Calculated properties

Task: estimate the r2SCAN result for RhPdZn4 in C2/m.
Answer: Rh 4d PDOS at EF (states/eV/Rh atom) 0.43, Pd 4d PDOS at EF (states/eV/Pd atom) 0.12 and Zn 3d PDOS at EF (states/eV/Zn atom) 0.008

Q: What does r2SCAN give for CrFe₂Ni₆ in Fmmm?
A: The Cr 3d PDOS at EF (states/eV/Cr atom) is 0.68, the Fe 3d PDOS at EF (states/eV/Fe atom) is 0.69 and the Ni 3d PDOS at EF (states/eV/Ni atom) is 0.64.